DFT results

BN (space group F-43m), Ni on B's site, charge +1, spin 1, about Cs symmetry, nucleus: B with 4 N at 1.55 to 1.56 Å, 2.63 Å from the atom with the most spin, mean of 3 alike / HSE06 (remark: in a test radical the isotropic part was over 25% off the all-electron value) / principal ¹¹B hyperfine coupling constant of smallest magnitude 2.57 MHz / boron-11 HFC principal value (second largest in magnitude) 2.75 MHz / largest-magnitude principal value of the ¹¹B hyperfine tensor 5.56 MHz / core-polarization contribution to the ¹¹B isotropic hyperfine coupling constant -0.20 MHz